Simulation summary

At the WC level, Cs4Br2IClF4 (No. 38) (remark: doubtful: it includes the strain energy of another functional's geometry) shows a formation energy referenced to the I4mm phases of Cs2BrClF2 and Cs2BrIF2 of 6.509 meV/atom.